First-principles data

compound	theory	remark	standard deviation across sites of the energy of a hydroxyl next to two trapped electrons relative to the hydride in charge state -1 [eV]
H_i in amorphous InGaZnO4 with a low mass density of 5.24 g/cm³	r²SCAN	a learned potential made the glass; not checked against measurements; some of its traps are shallow in r2SCAN, and may ionise in a larger cell	0.30
hydrogen interstitial defect in amorphous In-Ga-Zn oxide of metal composition In:Ga:Zn = 4:2:3	HISS	a learned potential made the glass; not checked against measurements; some of its traps are shallow in r2SCAN, and may ionise in a larger cell	0.43
a-Ga-Zn-O (Ga:Zn = 1:2) containing an H_i defect	HISS	a learned potential made the glass; not checked against measurements; some of its traps are shallow in r2SCAN, and may ionise in a larger cell	0.33
a-Ga-Zn-O (Ga:Zn = 1:1) containing an H_i defect	HISS	a learned potential made the glass; not checked against measurements; some of its traps are shallow in r2SCAN, and may ionise in a larger cell	0.47
hydrogen interstitial defect in amorphous In-Ga-Zn oxide of metal composition In:Ga:Zn = 5:1:3	DD-PBE0	a learned potential made the glass; not checked against measurements; some of its traps are shallow in r2SCAN, and may ionise in a larger cell	0.32
a-In-Zn-O (In:Zn = 1:2) containing an H_i defect	HSE06 (relaxed in HSE06)	a learned potential made the glass; not checked against measurements; some of its traps are shallow in r2SCAN, and may ionise in a larger cell	0.50